Simulation summary

formula; symmetry; case; theory; remark; result
sinoite (disilicon dinitride oxide); -; Zn at the Si position, charge 0, spin 1, about C1 symmetry, nucleus: Si with 1 O at 1.61 Å and 3 N at 1.71 to 1.73 Å, 1.73 Å from the atom with the most spin; HSE06 hybrid DFT; -; "net spin within the atom's Voronoi cell -0.002 electrons; l = 0 projected spin population in the atom's PAW sphere -0.004 electrons; Np↑ − Np↓ in the atom's PAW sphere -0.008 electrons; integrated d spin density inside the atomic PAW sphere 0.003 electrons"
gallium antimonide; F-43m; hexagonal stacking band of 4 layers on (111), two-interface total; r2SCAN meta-GGA; -; "normal displacement across the fault (positive for expansion) 0.067 Å; potential energy offset for electrons across the fault, cation-face side minus anion-face side -0.036 eV"
amorphous In-Ga oxide (In:Ga = 1:5); -; "In atom (bonded to 5 O; 2.95 Å from the defect) at an O vacancy holding two H (charge 0; as two H on metals; the missing O was bonded to 3 Ga; nearest metals Ga at 2.0 Å, Ga at 2.0 Å, Ga at 2.5 Å, Ga at 3.2 Å and Ga at 3.6 Å)"; r2SCAN meta-GGA; "not checked against measurements; a learned potential made the glass; with the core hole its sign may differ"; "initial-state In 1s core-level binding energy shift relative to the In average in the defect-free film 0.24 eV; initial-state chemical shift of the In 1s XPS binding energy from the same atom's defect-free value 0.00 eV"
α-cristobalite SiO2(101) with 4.9 single silanols per nm²; -; "Si atom (in C2H6Si; bonded to 2 C, and to O of the surface) of the adsorbed product of the step O-SiMe2(NMe2)* + H → O-SiMe2* + HNMe2 (earlier: SiMe2(NMe2)2 binds at O-H and loses NMe2 as HNMe2), coverage 0.61 per nm²"; HSE06 ΔSCF on r2SCAN+rVV10 geometries; "its lab check passed, but had no case like this; the product may have lower forms"; "EB(Si 2p3/2) (adsorbate-free surface E_vac = 0, calibrated to one experimental line) 107.03 eV; Si 2p3/2 core-level shift with respect to the substrate line -1.66 eV"
H-MoSTe/MoSe2 heterobilayer with AbA BaB stacking (top layer S-Mo-Te from the bottom up); -; sites labeled bottom to top, uppercase for anions and lowercase for cations, strained to the same lattice parameter; optB86b-vdW; not checked against measurements; "VBM relative to the vacuum level above -3.912 eV; energy of the conduction band bottom with the top-side vacuum level set to zero -3.479 eV"
Ti in place of one Cu atom 2.1 Å below the Cu(111) surface; -; -; rev-vdW-DF2; this method missed its lab check on pure metals; "energy to replace one copper atom with titanium using the elemental solids as reservoirs 0.18 eV; impurity segregation energy, E(this site) − E(same site type 4.1 Å deep) 0.03 eV"
IGZO; P2/m; N at the O position neighboring N at the O position, Ga and Zn ordered in rows, charge +3, C1 symmetry, atom: the other of the defect's two N, with 1 N and 1 Ga as neighbours; r2SCAN meta-GGA; further local modes may be missing; "on-site force constant along the stiffest axis (all other atoms fixed) 90.3 eV/Å²; middle eigenvalue of the on-site force-constant matrix with all other atoms held fixed 12.7 eV/Å²; smallest eigenvalue of the on-site force-constant matrix with all other atoms held fixed 2.83 eV/Å²"
the reaction star-C4* → CCC* + C* on Al-terminated γ-TiAl(110); -; star-C4: three bare carbon atoms around a fourth; harmonic transition-state theory on r2SCAN+rVV10//rev-vdW-DF2; "the same calculation in rev-vdW-DF2 missed its lab check on barriers; the slab's lower magnetic state isn't used"; "lg(k_fwd/s⁻¹) at 200 °C 1.5; lg(k_fwd/s⁻¹) at 300 °C 3.6; lg(k_fwd/s⁻¹) at 400 °C 5.0; log10 kb (s⁻¹ per site, unit coverages) at 300 °C -1.5"
TiCu2P; I4_1/amd; relaxed using the r2SCAN functional; HSE06 + Boltzmann transport with a constant mean free path; "the same calculation in r2SCAN missed its lab check; the mean Hall coefficient's sign depends on the scattering that is assumed"; "295 K ordinary Hall coeff. (low field, B along a, − for electrons, + for holes) -0.275 ×10⁻¹⁰ m³/C; low-field ordinary Hall coefficient RH at 295 K for B ∥ c -3.19 ×10⁻¹⁰ m³/C; ordinary RH at 295 K (low-field limit, directional average, negative if electron-like) -1.25 ×10⁻¹⁰ m³/C"
*CH2CCH2 → *CH2CCH + *H over Ru(10-11); -; -; rev-vdW-DF2; -; "C-H bond length in the transition state (breaking bond) 1.55 Å; ν‡ (magnitude of the imaginary frequency, fixed slab) 777 cm^-1; Bader charge on the adsorbate in the transition state (net) -0.61 e; change in forward activation energy on including zero-point energy -0.06 eV"
amorphous In-Ga-Zn oxide (In:Ga:Zn = 1:3:2); -; "Ga atom (bonded to 4 O; 2.95 Å from the defect) at interstitial H (charge +1; as a hydroxyl; nearest metals Ga at 2.4 Å, Zn at 2.5 Å, Zn at 2.8 Å, Zn at 2.9 Å and Zn at 2.9 Å)"; r2SCAN meta-GGA; "not checked against measurements; a learned potential made the glass; without the cell's charged background, about 0.2 eV higher per unit of positive charge; with the core hole its sign may differ"; "initial-state Ga 1s core-level binding energy shift relative to the Ga average in the defect-free film 0.12 eV; initial-state chemical shift of the Ga 1s XPS binding energy from the same atom's defect-free value 0.12 eV"
bixbyite In2O3; Ia-3; N on O's site next to interstitial H, charge +1, spin 1/2, about C1 symmetry, nucleus: O with 4 In at 2.12 to 2.23 Å, 2.89 Å from the atom with the most spin; PBEsol on HSE06 geometries; this charge is never the stable one; "isotropic hyperfine interaction with the oxygen-17 nucleus -5.52 MHz; electron–nuclear dipolar coupling constant T for ¹⁷O (A∥ = A_iso + 2T) -9.15 MHz; net spin within the atom's Voronoi cell 0.052 electrons"
hydroxylated m-ZrO2(-111) slab carrying 4.5 bridging OH per nm²; -; inhibitor layer of bis(dimethylamino)dimethylsilane (bound by SiMe2(NMe2)2 + H* → SiC4H12N* + C2H7N), slab cell with a surface area of 1.33 nm²; r2SCAN+rVV10; this method missed its lab check on layers' densities and losses; "ΔE_rxn per added molecule, 0 → 0.8 nm⁻² -1.61 eV; ΔE_rxn per added molecule, 0.8 → 1.5 nm⁻² -1.70 eV; ΔE_rxn per added molecule, 1.5 → 2.3 nm⁻² -1.55 eV; ΔE_rxn per added molecule, 2.3 → 3 nm⁻² 0.50 eV"
the reaction Si2H6* + Br* → SiH3SiH2* + HBr* on Si-terminated tetragonal MoSi2(112); -; -; RPBE//rev-vdW-DF2; not checked against measurements; reaction energy for separately adsorbed reactants and products 0.63 eV
isolated neutral He–Lu atom pair; -; head-on approach along the lowest potential curve found, at the stated c.m. energy; scalar-relativistic LDA; not checked against measurements; "r_min(E = 1000 eV) 0.2939 Å; r_min(E = 3000 eV) 0.1811 Å"
freestanding Hf0.5Zr0.5O2 membrane with (001) faces and 6 cation layers, derived from the polar oIII polymorph (Pca2_1); -; polar axis c, Hf and Zr in alternate planes, in-plane lattice relaxed, with areas as cut, with 1 × (OH⁻ added on the positive face and H⁺ added on the negative face) per 26 Å² cell; HSE06 on r2SCAN+rVV10 geometries; "not checked against measurements; rough, as the bare film leaves this phase"; H2O uptake energy of the bare film, normalised to the number of charge pairs placed on its faces (negative if favourable) 1.165 eV
hydroxylated rutile SnO2(110), with 4.7 terminal OH and 4.7 bridging OH per nm²; -; "reaction O-InMe2* + H2O → O-InMe(OH)* + CH4 (co-reactant's ligand exchange; following O-H* + InMe3 → O-InMe2* + CH4; the grafted In is bonded to one O and one OH of the surface), 1.29 nm² cell"; rev-vdW-DF2//r2SCAN+rVV10; "not checked against measurements; sensitive to the slab's thickness"; "adsorption energy prior to reaction, negative for binding -0.71 eV; ΔE_rxn from the separated reactants to the separated products -0.93 eV; E(adsorbed products) − E(separated reactants), before desorption -1.06 eV; E_des (product) 0.13 eV"
amorphous W2N with one added Nb atom; -; largest-void insertion with ionic relaxation, mean of the per-site values; r2SCAN meta-GGA; "this method missed its lab check; a learned potential made the glass; other atoms move most in some hops; the glass settled further at some sites; single hops understate the barrier to diffusion"; "minimum single-hop barrier 1.58 eV; solution energy at the easiest hop's saddle against bulk Nb 0.99 eV"
monoclinic hafnium oxide; P2_1/c; Cr at the Hf position, charge -1, spin 3/2, about C1 symmetry, nucleus: Cr with 6 O at 1.92 to 2.23 Å, part of the defect and with the most spin; PBEsol on HSE06 geometries; "transition-metal guests' couplings missed their lab check; the orbital term is left out, and may be large"; "⁵³Cr isotropic HFCC a_iso 28.6 MHz; chromium-53 anisotropic hyperfine coupling T (A∥ = a_iso + 2T) -1.30 MHz"
gas-phase DEA pathway from SiH3(NH2) to the fragment anion NH2⁻ and its neutral counterpart SiH3; -; -; B2GP-PLYP-D3(BJ)//ωB97X-D3(BJ); not checked against measurements; thermochemical threshold at 0 K 3.66 eV
gas-phase EI fragmentation CClBr2I + e⁻ → [CClBr2]⁺ + I + 2e⁻; -; -; ωB97M-V//ωB97X-D3(BJ); -; thermochemical threshold at 0 K 9.43 eV
the reaction AlClF2* → AlClF* + F* on Al-terminated RuAl(100); -; -; optB88-vdW//rev-vdW-DF2; this method puts whole depositions too far uphill; reaction energy for separately adsorbed reactants and products 0.71 eV
bare Si(001)-2×1; -; "band of the Si-C stretch of CH3 bonded to Si (mixed with the wag of SiH2 bonded to C and Ge; one mode per cell) at the reacting site after the step SiH3CH3(g) → SiH2CH3* + H* (at the two atoms of one dimer (bare Si and bare Ge)), A_cell = 2.4 nm²"; DFT (PBEsol); the product may have lower forms; average length of the bonds undergoing the stretching vibration 1.872 Å
hafnon (hafnium silicate); -; interstitial F; r2SCAN with HSE06 band edges + a polaron self-interaction correction; "a lower state may be missing; a charge may not be stable; such peaks were too low in GaN"; vertical emission energy for radiative electron capture by the 0 state 2.92 eV
gallium arsenide; F-43m; vacancy Frank partial, Burgers vector 1/3⟨111⟩, line along ⟨110⟩, fault plane (111), core structure: 5/7 ring, with every atom fourfold, dipole array with cores 17 Å apart; r2SCAN meta-GGA; "not checked against measurements; the cell has little or no gap, so it may not be converged"; "E_core (rc = b, mean of As and Ga cores) 0.841 eV/Å; total energy per unit length of dislocation line, E_core + Eel + ESF, As/Ga core average 1.097 eV/Å"
interstitial nitrogen at the commensurate interface between Al3Sc(111) and the titanium-terminated TiN(111) surface; -; area per solute 0.87 nm², supercell with 1:4 surface cells, rotation angle 0°, in-plane strains in TiN of -3.4% and -3.4%; r2SCAN meta-GGA; "not checked against measurements; an idealized interface, with no sites tried inside the TiN"; segregation energy at the most stable site, relative to an interstitial site in bulk Al3Sc (negative = favourable) -1.05 eV
initially bare (10-10)-oriented AlN after a surface uptake of 6.5 × 10¹⁴ HCl/cm²; -; A = 0.93 nm² per surface cell; r2SCAN+rVV10; from a provisional projection; "pre-modification mean ICOHP of the back bonds to Al that survive, at surface N that becomes bonded to 1 added H -6.81 eV; ICOHP_avg,after of retained N–Al back bonds for surface N coordinated by 1 added H -5.55 eV"
2×1-reconstructed Si0.5Ge0.5(100) surface, one Cl per dimer atom; -; "etch step (*Si)GeCl3 + HCl(g) → *SiH + GeCl4(g) (HCl breaking the last Ge-Si back bond; once the site has reacted with 2 Cl2), four-coordinate germanium site, initial bond distances 2.17, 2.17 and 2.17 Å to chlorine and 2.52 Å to silicon, 1.22 nm² cell"; RPBE//r2SCAN+rVV10; "r2SCAN+rVV10 missed its lab check on barriers; a barrierless path may exist; a higher saddle may lie on the way; includes the strain of a crowded layer; one random arrangement of the alloy; the saddle covers only a later part of the step"; "Ea from the adsorbed state -0.60 eV; saddle-point energy relative to the separated reactants -0.55 eV; overall activation barrier including product desorption (maximum energy increase from any state to a subsequent one) 0.04 eV"
silver in place of an titanium atom in amorphous Ti35Al15N50; -; mean of the per-site values; PBEsol on r2SCAN geometries; "not checked against measurements; a learned potential made the glass; only 1 site gave a value; sites were chosen for an easy hop of the host's atom"; "energy gained on bringing a Ti vacancy from far away to a neighbouring site 0.48 eV; hopping barrier to a neighbouring vacant Ti site 0.84 eV"
*CCHCHCO → *CCHCHC + *O over Rh(111); -; -; r2SCAN+rVV10//rev-vdW-DF2; "the same calculation in rev-vdW-DF2 missed its lab check; the slab's lower magnetic state isn't used"; Ea from the adsorbed reactant 1.87 eV
monoclinic HfO2(001) between Ti3AlC(001) electrodes; -; "O atom (bonded to 3 Hf at 2.04 to 2.24 Å; 4.7 Å into the monoclinic HfO2(001) from the electrode's outer plane) in a stack"; LAK ΔSCF on r2SCAN geometries; "atoms' shifts narrowly missed their lab check; one small model of the interface; the stack's own moments are left out; the shift's zero is unsure by a few tenths of an eV"; O 1s XPS chemical shift referenced to the average binding energy of sites 3 to 5.5 Å from the metal in monoclinic HfO2(001) -0.14 eV
gaseous ZrCpF; -; name: (cyclopentadienyl)fluorozirconium; ωB97X-D3(BJ); -; "shortest centre–ligand Zr–C bond distance 2.432 Å; longest centre–ligand distance r_max(Zr–C) 2.532 Å; distance between Zr and F 1.956 Å; angle at Zr between the Cp ring center and F 173 deg"